DFT results

## rock salt BaTe
AFQMC on the volume (against r2SCAN+rVV10) results
relative change in cell volume on going from DFT to auxiliary-field QMC: -0.1 %

## cubic CdTe
AFQMC on the volume (against r2SCAN) results
relative change in cell volume on going from DFT to auxiliary-field QMC: -2.5 %

## MgBe2P2 (P-3m1)
AFQMC on the volume (against r2SCAN) results
relative change in cell volume on going from DFT to auxiliary-field QMC: -0.2 %

## Sr3CdO4 (Pm-3m)
AFQMC on the volume (against r2SCAN) results
relative change in cell volume on going from DFT to auxiliary-field QMC: -0.9 %

## B<sub>2</sub>S<sub>2</sub>O<sub>9</sub> (C2)
AFQMC on the volume (against r2SCAN+rVV10) results
relative change in cell volume on going from DFT to auxiliary-field QMC: 2.0 %

## potassium thallium oxide (KTlO<sub>2</sub>) (R-3m)
AFQMC on the volume (against r2SCAN+rVV10) results
relative change in cell volume on going from DFT to auxiliary-field QMC: 0.5 %

## barium telluride (BaTe<sub>2</sub>) (I4/mcm)
AFQMC on the volume (against r2SCAN+rVV10) results
relative change in cell volume on going from DFT to auxiliary-field QMC: -0.3 %

## barium strontium zirconium oxide (BaSrZr<sub>2</sub>O<sub>6</sub>) (I-42m)
AFQMC on the volume (against r2SCAN) results
relative change in cell volume on going from DFT to auxiliary-field QMC: -0.8 %

## BN (F-43m)
AFQMC on the volume (against r2SCAN) results
relative change in cell volume on going from DFT to auxiliary-field QMC: -0.3 %